{"formula": "amorphous Si3N4 with 4.3 NH2 and 4.3 NH per nm²", "case": "reaction N-H* + SiH2(NEt2)2 → N-SiH2(NEt2)* + HNEt2 (SiH2(NEt2)2 = bis(diethylamino)silane), 2.33 nm² cell", "xc": "optB88-vdW//r²SCAN+rVV10", "remark": "not checked against measurements; its edge-sharing tetrahedra may be unusually reactive; one patch of a glass that a learned potential made; the slab has a lower form", "reaction energy (from the separated reactants to the adsorbed products) [eV]": -1.06, "reaction energy (from the separated reactants to the separated products) [eV]": -0.61, "desorption energy of the gaseous product [eV]": 0.44}
{"formula": "Mo(110) with a terrace F density of 0.9 per nm²", "case": "etch step *MoO2F + *F → MoO2F2(g) (the Mo is an adatom, and takes F from the terrace), surface area of 1.12 nm² per cell", "xc": "rev-vdW-DF2//r²SCAN+rVV10", "remark": "not checked against measurements", "reaction energy (to the separated products) [eV]": 4.29, "reaction energy (to the adsorbed products, before desorption) [eV]": 0.54, "desorption energy of the gaseous product [eV]": 3.75, "reaction energy (to the adsorbed product in its lowest form found) [eV]": 0.23, "desorption energy of the gaseous product (from its lowest adsorbed form found) [eV]": 4.06}
{"formula": "clean Ru(0001)", "case": "reaction SiMe2(NMe2)2 → SiMe2(NMe2)* + NMe2* (SiMe2(NMe2)2 = bis(dimethylamino)dimethylsilane), A = 1.01 nm² per cell", "xc": "RPBE//r²SCAN+rVV10", "remark": "not checked against measurements", "reaction energy (from the separated reactants to the adsorbed products) [eV]": 0.79}
{"formula": "the reaction CH3C(O)CHCCHC* → CH2C(O)CHCCHC* + H* on Ir(111)", "xc": "r²SCAN+rVV10//rev-vdW-DF2", "remark": "not checked against measurements", "reaction energy (each species adsorbed separately) [eV]": -0.31}